First-principles data

Mo replacing C (Mo_C) in 4H-silicon carbide (space group P6₃mc, no. 186) (4H structure, neutral defect, molybdenum relaxed away from the hexagonal carbon site, resembling an interstitial-vacancy complex) was studied in r²SCAN + T-matrix (remark: not checked against measurements), where its resonance frequency for phonon scattering equals 5.1 THz.